At the MACE-MPA-0 (machine-learned potential) level, neutral antisite Al on the Pt sublattice (4-fold site) in Sr2Pt3PdAl4 (P-4m2) (30-site supercell, all Δμ = 0 relative to the elemental phases) shows a defect formation energy of 1.82 eV.
According to r2SCAN meta-GGA, a neutral Te vacancy in SnGe5Se5Te (P3m1) (48-atom cell, from the pure elements) (remark: doubtful: it includes the strain energy of another functional's geometry) has a defect formation energy of 1.88 eV.
According to BEEF-vdW, neutral interstitial C in Sr2Ti2O5 (P4/mmm) (36-site supercell, all Δμ = 0 relative to the elemental phases) (remark: doubtful: it includes the strain energy of another functional's geometry) has a defect formation energy of 1.23 eV.
At the DFT (PBEsol) level, neutral antisite Sc on the In sublattice (site 1 of 2) in ScIn2N3 (P3m1) (24-site supercell, all Δμ = 0 relative to the elemental phases) shows a defect formation energy of -3.38 eV.
According to r²SCAN+SOC, a neutral La vacancy in La2Sc2Bi2P (I4/mmm) (35-site supercell, all Δμ = 0 relative to the elemental phases) (remark: doubtful: it includes the strain energy of another functional's geometry) has a defect formation energy of 1.82 eV.
At the MS-PBEl level, a neutral Zr vacancy (14-fold site) in Zr5Al2Sb (Fmmm) (32-site supercell, all Δμ = 0 relative to the elemental phases) shows a defect formation energy of 2.74 eV.
At the PET-MAD-S 1.6 (machine-learned potential) level, a neutral Pt vacancy in Ca6RhPt (P-31c) (32-site supercell, all Δμ = 0 relative to the elemental phases) shows a defect formation energy of 2.15 eV.
According to r2SCAN meta-GGA, a neutral Sn vacancy (site 2 of 3) in Au2Cu3InSn6 (P-3m1) (36-site supercell, all Δμ = 0 relative to the elemental phases) (remark: doubtful) has a defect formation energy of 1.01 eV.
At the HSE06 hybrid DFT level, neutral antisite Nb on the Ta sublattice in TaNb6In (Pm-3) (32-site supercell, all Δμ = 0 relative to the elemental phases) (remark: doubtful: it includes the strain energy of another functional's geometry) shows a defect formation energy of 0.20 eV.
According to PET-OMat-S (machine-learned potential), a neutral Ge vacancy in Au4ZnGe (Fddd) (36-site supercell, all Δμ = 0 relative to the elemental phases) (remark: doubtful: it relaxed to a cell whose proportions differ from the given one's by over 8%) has a defect formation energy of 0.47 eV.
At the TM level, neutral interstitial F in MgScAlO4 (Imma) (28-site supercell, all Δμ = 0 relative to the elemental phases) (remark: doubtful: it includes the strain energy of another functional's geometry) shows a defect formation energy of 0.70 eV.
At the DFT-LDA level, a neutral native Zn interstitial in SrZnSbF (P4/nmm) (32-site supercell, all Δμ = 0 relative to the elemental phases) (remark: doubtful: it includes the strain energy of another functional's geometry) shows a defect formation energy of 1.84 eV.
According to r2SCAN meta-GGA, a neutral S vacancy (site 2 of 3) in Zn8S3Se3Te2 (P3m1) (48-site supercell, all Δμ = 0 relative to the elemental phases) has a defect formation energy of 4.25 eV.
At the DFT (PBEsol) level, a neutral Cl vacancy in K2WCl4Br2 (I4/m) (36-site supercell, all Δμ = 0 relative to the elemental phases) shows a defect formation energy of 2.79 eV.
At the r²SCAN+SOC level, a neutral Ir-on-Ti antisite in TiIrO4 (Pmn21) (48-atom cell, from the pure elements) shows a defect formation energy of 6.98 eV.
According to r2SCAN meta-GGA, a neutral Y vacancy (site 2 of 2) in CaY2ZrP4 (P2/m) (32-atom cell, from the pure elements) has a defect formation energy of 7.78 eV.
According to r²SCAN+SOC, neutral antisite Ru on the Hf sublattice in Hf2Ru6C (Fm-3m) (36-site supercell, all Δμ = 0 relative to the elemental phases) has a defect formation energy of 2.03 eV.
According to DFT (PBEsol), neutral antisite Te on the Y sublattice (next to 4 Bi and 2 Te) in Y5Bi4Te (I4/m) (30-site supercell, all Δμ = 0 relative to the elemental phases) (remark: doubtful) has a defect formation energy of 3.88 eV.
At the OFR2 level, a neutral Al vacancy in Ag3Al (P4/mmm) (Al-rich case, periodic cell with 32 atoms) (remark: doubtful: it includes the strain energy of another functional's geometry) shows a defect formation energy of 0.61 eV.
At the MACE-MPA-0 (machine-learned potential) level, a neutral Ta-on-Al antisite (site 1 of 2) in Al2TaNbO8 (C2) (24-atom cell, from the pure elements) (remark: doubtful) shows a defect formation energy of 1.33 eV.
At the HSE06 hybrid DFT level, neutral interstitial H in ordered AlP0.4Sb0.6 (Imm2) (30-site supercell, all Δμ = 0 relative to the elemental phases) (remark: doubtful: it includes the strain energy of another functional's geometry) shows a defect formation energy of 1.60 eV.
At the HSE06+D3(BJ) level, a neutral Hf vacancy (site 3 of 4) in Hf4VS9Te (P3m1) (45-site supercell, all Δμ = 0 relative to the elemental phases) (remark: doubtful: it includes the strain energy of another functional's geometry) shows a defect formation energy of 7.94 eV.
According to PET-OMAD-S (machine-learned potential), a neutral Pt vacancy in RhPt3Sb8 (R-3) (24-atom cell, from the pure elements) has a defect formation energy of 3.15 eV.
At the HSE06 hybrid DFT level, neutral antisite Ca on the La sublattice in BaCa2LaAg4 (R-3m) (32-site supercell, all Δμ = 0 relative to the elemental phases) (remark: doubtful: it includes the strain energy of another functional's geometry) shows a defect formation energy of 0.30 eV.
According to r2SCAN meta-GGA, a neutral Cr vacancy (next to 4 Cr and 4 V) in VCr2Mn (F-43m) (32-site supercell, all Δμ = 0 relative to the elemental phases) (remark: doubtful) has a defect formation energy of 2.63 eV.
At the PET-OMAD-S (machine-learned potential) level, a neutral Sn-on-Ge antisite (site 5 of 5) in SnGe11 (C222) (24-atom cell, Sn-rich) shows a defect formation energy of 0.24 eV.
At the PET-OMat-S (machine-learned potential) level, a neutral In vacancy (next to 2 As and 2 Sb) in In2Ga3AsSb4 (Imm2) (30-atom cell, from the pure elements) shows a defect formation energy of 2.27 eV.
According to HSE06 hybrid DFT, a neutral O vacancy (next to 5 Ca and 1 Zn) in Ca3ZnO4 (Cmmm) (32-site supercell, all Δμ = 0 relative to the elemental phases) (remark: doubtful: it includes the strain energy of another functional's geometry) has a defect formation energy of 5.98 eV.
At the DFT (PBEsol) level, a neutral Ga vacancy in MgPd2Ga (P4/mmm) (32-site supercell, all Δμ = 0 relative to the elemental phases) shows a defect formation energy of 2.01 eV.
According to SCAN, neutral interstitial Li in ordered Sn0.75Ge0.25O2 (Immm) (24-site supercell, all Δμ = 0 relative to the elemental phases) (remark: doubtful: it includes the strain energy of another functional's geometry) has a defect formation energy of -0.54 eV.
According to DFT (PBEsol), a neutral Zn vacancy in Mg3CdZn2O6 (C222) (48-atom cell, from the pure elements) has a defect formation energy of 6.19 eV.
According to MACE-MPA-0 (machine-learned potential), a neutral Ge-on-Sn antisite in SnGe6Si (Amm2) (32-atom cell, from the pure elements) has a defect formation energy of -0.27 eV.